Computed values

amorphous HfO2 with 6.7 OH per nm², reaction O-H* + SiH4 → O-SiH3* + H2, 1.19 nm² cell by optB88-vdW//r2SCAN+rVV10 (remark: r2SCAN+rVV10 missed its lab check on barriers; one patch of a glass that a learned potential made) => transition-state energy relative to the adsorbed state 0.88 eV, transition-state energy relative to the separated reactants 0.44 eV
otherwise H-passivated 4H-SiC(000-1) surface with bilayer-high steps, reaction N2(g) → N2* (addition to dangling bonds; one N atom bonds to each site) at two neighbouring atoms of a step's edge (bare Si and bare Si), periodic surface cell, 2.62 nm² by transition-state theory on RPBE//r2SCAN+rVV10 (remark: r2SCAN+rVV10 missed its lab check on barriers; a spin crossing wasn't calculated; a structure isn't fully relaxed; its electronic state is in doubt) => log₁₀ of the rate of crossing the barrier from the gas, per free site, in s⁻¹, at p = 1 Torr and T = 1100 °C 2.3, log₁₀ of the rate of crossing the barrier from the gas, per free site, in s⁻¹, at p = 1 Torr and T = 1350 °C 2.6, log₁₀ of the rate of crossing the barrier from the gas, per free site, in s⁻¹, at p = 1 Torr and T = 1600 °C 2.8
Y2CdGe2 in P4/mbm, r2SCAN structure by LAK + Boltzmann transport with a constant mean free path (remark: the same calculation in r2SCAN missed its lab check; a component's sign depends on the scattering that is assumed) => initial slope dρ_H/dB of the ordinary Hall resistivity for B ∥ a at 295 K (negative if electron-like) -2.96 ×10⁻¹⁰ m³/C, ordinary weak-field Hall coefficient at 295 K with the field along the c axis (negative for electron-like carriers) 21.1 ×10⁻¹⁰ m³/C, directional mean of the ordinary Hall coefficient for ω_cτ ≪ 1 at 295 K (R_H < 0 for electrons) 5.04 ×10⁻¹⁰ m³/C
gas-phase reaction WSCl2⁻ → WSCl + Cl⁻ by ωB97M-V//ωB97X-D3(BJ) (remark: not checked against measurements; a ground state's spin is unsure) => reaction energy for dissociation at 0 K 3.07 eV
the reaction ZnCl* + H* → Zn* + HCl* on Ni(111) by harmonic transition-state theory on RPBE//rev-vdW-DF2 (remark: no saddle was found on the path) => log₁₀(k_1/s⁻¹), forward step, per site with θ = 1 for each adsorbed reactant, T = 200 °C -3.3, log₁₀(k_1/s⁻¹), forward step, per site with θ = 1 for each adsorbed reactant, T = 300 °C -0.1, log₁₀(k_1/s⁻¹), forward step, per site with θ = 1 for each adsorbed reactant, T = 400 °C 2.2, log10 k_b (s⁻¹ per site, unit coverages) at 300 °C 13.1
NiSi in Pnma, S on Si's site by PBEsol + defect scattering theory (remark: not checked against measurements) => isotropic average of the dilute-limit defect resistivity per at.% 15.1 μΩ cm per at.%
low quartz (silicon dioxide), Y substitutional on Si (Y_Si), total spin moment of 1 μB in the 0 charge state and 0 μB in the -1 charge state by HISS (remark: it has rearranged away from the named sites; one vibration describes it poorly; such values missed their lab check) => S (q = 0, from the q = -1 geometry) 57, energy of the effective phonon mode at charge 0, 1D configuration coordinate for the 0/-1 transition 22 meV, S (q = -1, from the q = 0 geometry) 110, energy of the effective phonon mode at charge -1, 1D configuration coordinate for the 0/-1 transition 25 meV, luminescence band width at 0 K for capture of an electron by the defect with charge 0 0.53 eV
hydroxylated MgO(111), with 13.1 bridging OH per nm², reaction OH* + EtSH → SEt* + H2O (surface group's replacement), 0.91 nm² cell by rev-vdW-DF2//r2SCAN+rVV10 (remark: not checked against measurements) => adsorption energy before reaction, E(adsorbed) − E(separated) -0.36 eV